Computed values

We ran ωB97M-V/C-PCM//B3LYP-D4 on the aqueous cleavage of the Ga-N bond of [Ga(OH)3-NH2]⁻ (a cluster model of GaN in an alkali) by H3PO4 (3 further explicit waters, etchant at 1 mol/L, a path on which the metal first binds the new group) (remark: this method missed its lab check; the change with temperature is unreliable; the metal has fewer neighbors than in many solids, so may react far more easily than its film; the metal may hold too few waters; ωB97M-V's barriers on metals are below measured ones) and found that its common logarithm of the transition-state theory (TST) rate per bond per second in 1 molar etchant at 80 °C is 10.3 and its common logarithm of the transition-state theory (TST) rate per bond per second in 1 molar etchant at 160 °C is 10.9. We ran r2SCAN on C on S's site next to Mo on W's site in 2H-WS2 (space group P63/mmc) (2H polytype, at the measured lattice, charge 0) (remark: such values missed their lab check, which had only other elements) and found that its average change in sulfur 2p binding energy from its perfect-crystal value for 2 atoms 3.9 Å from the defect center (initial-state approximation) is -0.08 eV, its average change in tungsten 4f binding energy from its perfect-crystal value for 2 atoms 4.0 Å from the defect center (initial-state approximation) is 0.02 eV and its average change in sulfur 2p binding energy from its perfect-crystal value for 2 atoms 4.1 Å from the defect center (initial-state approximation) is -0.03 eV. We ran RPBE//rev-vdW-DF2 on the reaction Ru(dmbd)(CO)3* → Ru(CH3C(CH2)C(CH2)CH2)(CO)3* + H* on Al-terminated RuAl(100) precovered with 6.2 CH3 per nm² (1.61 nm² cell, dmbd: 2,3-dimethylbutadiene) (remark: the barrier may be too high, as the path starts above the reactants' lowest state; it binds differently on the clean surface) and found that its transition-state destabilization relative to the clean surface, both energies referenced to the gas (positive = less stable) is 3.59 eV. We ran ωB97M-V/SMD//B3LYP-D4 on the aqueous cleavage of the Sn-O bond of Sn(OH)3-OIn(OH)2(H2O) (a cluster model of an oxide of In, Ga, Zn or Sn, such as IGZO or ITO) by HF with H3O⁺ (3 additional explicit water molecules, 1 M preassociated etchant, incoming ligand binds to the metal first) (remark: this method missed its lab check; includes the metal's uptake of water; the metal may hold too few waters; forms with a further bridge, which can be much lower, were left out) and found that its relative Gibbs energy of intermediate 1 (bond intact, new group other than H2O on the metal center, 25 °C, separated reactants = 0) is -186.0 kJ/mol, its Gibbs energy of the 2nd intermediate with respect to the infinitely separated reactants at 25 °C (bond retained, new group other than water coordinated to the metal) is -136.2 kJ/mol, its ΔG‡ for Sn-O bond cleavage via TS3 measured from the separated reactants at 25 °C is -135.2 kJ/mol and its ΔG(separated reactants → product complex) at 25 °C is -164.2 kJ/mol.